DFT results

Compound  Symmetry  Method  Result  expt.
BaPbHf2O6  P4/mmm  r²SCAN  density 9.232 g/cm³; mean distance to the nearest neighbour 2.244 Å; lattice constant a 4.156 Å; lattice constant c 8.306 Å; mean distance from the Hf site to its 6 nearest neighbours 2.077 Å  -
Ca2Nb2O7  Cmc21  GGA-PBEsol  density 4.435 g/cm³; mean distance to the nearest neighbour 1.977 Å; lattice constant a 3.872 Å; lattice constant b 26.31 Å; lattice constant c 5.556 Å; mean distance from the Ca site to its first shell of neighbours 2.643 Å  Ca2Nb2O7 (phase not stated): density = 4.39 g/cm³
MgZr2N3Cl  P4/mmm, #123  GGA-PBEsol  density 4.982 g/cm³; mean distance to the nearest neighbour 2.213 Å; lattice constant a 3.165 Å; lattice constant c 9.459 Å; mean distance from the Cl site to its 6 nearest neighbours 2.967 Å  -
PbSe  I4/mmm, #139  rev-vdW-DF2  density 8.094 g/cm³; mean distance to the nearest neighbour 3.080 Å; lattice constant a 4.355 Å; lattice constant c 6.190 Å; shortest distance from Pb to another atom 3.080 Å  PbSe (clausthalite, Fm-3m): density = 8.269 g/cm³ (X-ray)
VPtSe2Te2  P2/m, #10  PBE+D3(BJ)  density 8.068 g/cm³; mean distance to the nearest neighbour 2.584 Å; lattice constant a 5.584 Å; lattice constant b 3.639 Å; lattice constant c 6.682 Å; β of the conventional cell 92.17 °  -
InB5P6  Cm, #8  GGA-PBE  density 3.590 g/cm³; mean distance to the nearest neighbour 2.011 Å; lattice constant a 17.92 Å; lattice constant b 3.286 Å; lattice constant c 5.572 Å; β of the conventional cell 90.25 °  -
Ba2RuPbO6  P4/mmm, #123  GGA-PBEsol  density 7.771 g/cm³; mean distance to the nearest neighbour 2.188 Å; lattice constant a 4.158 Å; lattice constant c 8.389 Å; mean distance from the Pb site to its 6 nearest neighbours 2.146 Å  -
ordered Mg0.5Zn0.5  P-6m2, #187  GGA-PBE  density 4.015 g/cm³; mean distance to the nearest neighbour 2.875 Å; lattice constant a 3.079 Å; lattice constant c 4.518 Å; shortest distance from Zn to another atom 2.875 Å  -
Ba2ZnMoO6  Fm-3m  GGA-PBE  density 6.446 g/cm³; mean distance to the nearest neighbour 2.152 Å; lattice constant a 8.184 Å; mean distance from the Zn site to its 6 nearest neighbours 2.153 Å  a = 8.103 Å
TaSiC2  P63mc, #186  GGA-PBEsol  density 7.931 g/cm³; mean distance to the nearest neighbour 1.957 Å; lattice constant a 3.204 Å; lattice constant c 10.98 Å; mean distance from the Ta site to its 4 nearest neighbours 2.073 Å  -
Pb2SbPO6  Pmm2, #25  GGA-PBEsol  density 7.520 g/cm³; mean distance to the nearest neighbour 1.927 Å; lattice constant a 4.113 Å; lattice constant b 7.304 Å; lattice constant c 4.874 Å; mean distance from the P site to its 5 nearest neighbours 1.762 Å  -
CdHgZnS3  P3m1, #156  GGA-PBE  density 5.396 g/cm³; mean distance to the nearest neighbour 2.466 Å; lattice constant a 4.088 Å; lattice constant c 10.09 Å; mean distance from the S site to its 4 nearest neighbours 2.513 Å  -